Simulation summary

[DFT (r2SCAN)] monoclinic tantalum pentoxide(100) [C2] (remark: perhaps lowered by a distortion): surface energy = 0.31 J/m2
[DFT (r2SCAN)] rhombohedral beryllium silicate(0001) [R-3]: surface energy = 1.44 J/m2